Crystal & System & Theory & Remark & ⁷¹Ga quadrupole coupling C_Q (eQV_zz/h) [MHz] & Asymmetry ηQ of the quadrupole coupling tensor \\
\hline
amorphous InGaZnO4 (cooled at 3 K/ps) & Ga atom (with a share of the trapped electrons; neighbours O at 1.88, 1.93 and 1.96 Å; nearest metal Zn at 2.66 Å; 1.68 Å from the defect) at an O vacancy (charge 0; the missing O was bonded to 1 Ga and 2 Zn; nearest metals Zn at 1.5 Å, Ga at 1.7 Å, Zn at 1.9 Å, Zn at 3.2 Å and Zn at 3.5 Å) & LAK on r²SCAN geometries & such values missed their lab check; a learned potential made the glass & -23.1 & 0.47 \\